Within MACE-MPA-0 (machine-learned potential), Ta2O5 [I4/mmm] is found to have an energy relative to the Pbam structure of 48.60 meV/atom.